Simulation summary

formula  symmetry  case  functional  N(E) within ~0.2 eV of EF [states/eV per atom]
LaIrIn2  Cmcm  (010) surface, 10.2 Å film  rev-vdW-DF2  0.626